Calculations on Cl6 Ge1 Li2 (R$\bar{3}$, no. 148) with r²SCAN yield a volume of 22.2 Å³/atom.